First-principles data

Cs₂Li₃GaO₄ (#72) (ion: Li, by: vacancy) was studied in the learned potential PET-MAD (on structures that it relaxed and DFT didn't), where its migration barrier for Li by vacancies, by a learned potential equals 0.35 eV and its migration barrier for Li by vacancies in all three directions, by a learned potential equals 2.91 eV. Within the learned potential PET-MAD (on structures that it relaxed and DFT didn't), LiOH (P4/nmm) (ion: Li, by: vacancy) is found to have a migration barrier for Li by vacancies, by a learned potential of 0.38 eV and a migration barrier for Li by vacancies in all three directions, by a learned potential of 0.40 eV. zabuyelite (Li₂CO₃) (ion: Li, by: vacancy) was studied in the learned potential PET-MAD (on structures that it relaxed and DFT didn't), where its migration barrier for Li by vacancies, by a learned potential equals 0.23 eV and its migration barrier for Li by vacancies in all three directions, by a learned potential equals 0.33 eV.